Calculated properties

With GGA-PBEsol, we obtain for BaTiO<sub>3</sub> (perovskite, 8 f.u. cell, 5 Ca in place of Ba) (quasi-random site occupation (one cell), zero-stress geometry) (remark: not checked against measurements; the perovskite cell's tilts and polarity may come from its cation order) an energy relative to 0.375 perovskite BaTiO3 + 0.625 perovskite CaTiO3 of 146.0 meV per formula unit.